Computed values

Formula & Space group & System & Functional & Remark & Result \\
\hline
layered LiMoO2 (11-20) surface & R-3m & 8.3 Å film & revPBE & doubtful: it includes the strain energy of another functional's geometry & surface formation energy 1.38 J m-2 \\
Cd5STe4 & Cm & Sb dopant on a Cd site (site 4 of 5), 1 in 15 & PBE & - & cell parameter a 7.972 Å; unit-cell parameter b 4.578 Å; cell length c 19.26 Å; mean dopant–neighbour distance over the 4 closest atoms 3.043 Å; volumetric strain based on volume per atom 1.686 % \\
InGaSeTe (100) surface & C2 & 12.7 Å film & PBEsol & - & electron affinity χ 4.36 eV \\
TiVO4 & I-4m2 & - & CHGNet 0.3.0 (machine-learned potential) & - & C11 182.9 GPa; C12 212.8 GPa; C13 119.0 GPa; C33 153.8 GPa; C44 27.34 GPa \\
InGaAl2P4 & Pm & - & MACE-MPA-0 (machine-learned potential) & - & formation energy from the elements -0.45 eV per atom \\
CdZnTe2 & - & (11-20) film, about 9 Å thick ({110} on the underlying cubic axes), with S for the outermost Te & PBEsol & - & electron affinity χ 4.05 eV \\
4H-SnS2 & P63mc & - & PBE+D3(BJ) & - & volume 22.6 Å³/atom \\
SnGe3S2Se2 & Pm & sheet, 1 layer & optB88-vdW & doubtful & ionisation energy 5.04 eV \\